Computed values

HSE06+BSE predicts that Na2PdH6(111) (Fm-3m) (film thickness 8.3 Å) (remark: doubtful: the result may have an error that comes from the set-up or the analysis) has a photon energy of the first optically allowed exciton resonance of 3.666 eV.